[PBE] PbTiCSn in P3m1, No. 156: cell volume per atom = 21.5 Å³/atom